At the r2SCAN+rVV10 on rescaled rev-vdW-DF2 geometries level, F absorbed interstitially beneath the N-terminated (10-11) surface of ε-phase TaN (fluorine overlayer of 9.5 atoms/nm² (8 per cell), most loosely bound atom at its most stable interstitial site 2.15–4.3 Å deep, others left adsorbed) (remark: the same calculation in rev-vdW-DF2 missed its lab check on pure metals) shows an E_rel with respect to F_ads of 2.64 eV.